At the DFT-r2SCAN level, ZrBaTeO6 (No. 163) shows a rms displacement along one axis at 298 K (Ba) of 0.103 Å, a rms displacement along one axis at 298 K (Zr) of 0.087 Å, a rms displacement along one axis at 298 K (Te) of 0.075 Å and a rms displacement along one axis at 298 K (O) of 0.102 Å.